Te (space group Pm-3m), (001) surface, 16.0 Å film
functional: PBE
⟨dNN⟩: 3.133 Å
geometric slab thickness excluding atomic radii: 12.59 Å
min. internuclear distance: 3.124 Å

PtPdSe2S2 (space group Pc), free-standing 2D crystal, layer count 1
functional: HSE06@PBE
calculated bandgap energy: 2.21 eV

InGaZnO4 (space group R3m)
functional: SevenNet-0+D3(BJ) (machine-learned potential)
V/N: 11.9 Å^3/atom

HfZrO4 (space group P-4m2), Bi substituting for Zr, 1 in 4
functional: PBE
a-axis lattice constant: 3.636 Å
lattice parameter c: 5.328 Å
mean dopant–neighbour distance over the 4 closest atoms: 2.219 Å
volume change per atom: 3.113 %

BaFeF4 (space group Cmc21), Ni-on-Fe substitution, substitution level 1/4
functional: PBE
a-axis lattice constant: 4.284 Å
lattice parameter b: 14.99 Å
lattice parameter c: 5.924 Å
mean dopant–neighbour distance over the 6 closest atoms: 2.130 Å
volume change per atom: -0.436 %

Pt10TlInAsP (space group Pmm2)
functional: PET-OMat-S (machine-learned potential)
enthalpy of formation: -0.29 eV atom⁻¹

ordered Ga0.5Al0.5As(010) surface (space group Cm), 4.0 Å slab
functional: HSE06@PBE
E_vac − E_CBM: 3.41 eV

ScCuS2(11-20) surface (space group P3m1), 7.4 Å slab
functional: HSEsol
ionization potential: 5.73 eV

InP(110) surface, 10.5 Å slab
functional: MACE-MPA-0 (machine-learned potential)
γ_surf: 0.57 J m-2
experiment: surface energy 0.86 J/m² ((110) face, fracture surface energy)

Hg5SeTe4 (space group Cm), (010) surface, 9.1 Å film
functional: HSEsol
ionization potential: 5.48 eV

low quartz (SiO2), (0001) surface plane, 9.1 Å slab
functional: PBEsol
ionization potential: 8.40 eV
experiment: SiO2 (amorphous): ionisation energy 9.4 eV

Si2CGe(11-20) surface (space group P3m1), 5.2 Å slab
functional: PBEsol+D3(BJ)
DOS near EF (about ±0.2 eV): 0.428 states/eV per atom

Y4AsPSe3 (space group P-6m2)
functional: LDA
enthalpy of formation: -1.43 eV atom⁻¹

rock-salt NbC (space group Fm-3m), (001) surface, 9.0 Å film
functional: PBE
WF: 3.57 eV
experiment: NbC (Fm-3m): work function 4.02 eV (298 K)

Au4Cu(10-11) surface (space group R-3m), 10.1 Å slab
functional: r2SCAN
DOS near EF (about ±0.2 eV): 0.306 states/eV per atom

SnGeSTe (space group R3m)
functional: PET-MAD-S 1.6 (machine-learned potential)
remark: doubtful: it relaxed to a cell whose proportions differ from the given one's by over 8%
V/N: 27.4 Å^3/atom

Ag4Al(10-11) surface (space group R-3m), 10.0 Å slab
functional: r2SCAN
⟨dNN⟩: 2.751 Å
geometric slab thickness excluding atomic radii: 9.141 Å
min. internuclear distance: 2.665 Å

WS2, sheet
functional: PBE
ionization potential: 5.66 eV

InAlO3 (space group R32)
functional: SevenNet-0 (machine-learned potential)
stiffness matrix element C44: 68.56 GPa
Hill-averaged Poisson ratio: 0.317
polycrystalline longitudinal elastic wave velocity vl: 6.948 km/s
transverse sound velocity vt of the polycrystalline aggregate: 3.595 km/s
θD from the mean sound velocity: 540.2 K

BaPd2SbBi (space group Pmm2), (010) surface, 7.3 Å film
functional: r2SCAN
DOS near EF (about ±0.2 eV): 0.736 states/eV per atom

Sr4Bi2O (space group I4/mmm), (100) surface, 5.1 Å film
functional: PBE
calculated bandgap energy: 0.56 eV

β-Si3N4
functional: PBE0@PBE
calculated minimum direct band gap: 6.705 eV
experiment: Si3N4 (c (cubic), Fd-3m): band gap 4.8 eV

HfNbCN(11-20) surface (space group P-6m2), 3.7 Å slab
functional: PBEsol
⟨dNN⟩: 2.043 Å
geometric slab thickness excluding atomic radii: 2.508 Å
min. internuclear distance: 2.002 Å

FeNbSe4 (space group P-6m2), neutral Nb vacancy, 24-atom supercell, referenced to the pure elements
functional: rev-vdW-DF2
defect formation enthalpy ΔHf: 4.11 eV

HfTa4C5 (space group C2/m), neutral H interstitial, 30-atom cell
functional: PBEsol
greatest distance moved by any host atom: 0.120 Å

K4CuAlF8 (space group C2/m), O-on-F substitution (site 5 of 5), 6.25% O-doped
functional: PBE+U
calculated energy gap between occupied and unoccupied states: 0.000 eV

CoPtNi (space group P4/nmm)
functional: PBEsol
remark: doubtful
DOS near EF (about ±0.4 eV): 2.128 states/eV per atom
near-EF spin polarization: -51.40 %

rutile VO2 (space group P42/mnm), (100) surface, 9.1 Å film
functional: PBE
WF: 5.42 eV
experiment: VO2 (P21/c): work function 4.81 eV

ordered Zr0.5Ti0.5O2 (space group Pmma)
functional: SevenNet-l3i5+D3(BJ) (machine-learned potential)
V/N: 13.1 Å^3/atom

MnTe2 (space group Pa-3), Bi-on-Te substitution, 6.25% Bi-doped
functional: HSEsol
M_tot per cell: 31.98 μB
highest spin magnetic moment among all atomic sites: 4.266 μB

V2TaNbO8 (space group Imm2)
functional: PBEsol
theoretical density: 6.442 g/cm³
⟨dNN⟩: 1.964 Å
a-axis lattice constant: 6.624 Å
lattice parameter b: 6.629 Å
lattice parameter c: 5.914 Å
mean bond length at the Nb site for 6-fold coordination: 1.997 Å

SrPdPtAs2(110) surface (space group P4/nmm), 6.6 Å slab
functional: PBE
remark: doubtful: it includes the strain energy of another functional's geometry
γ_surf: 0.73 J m-2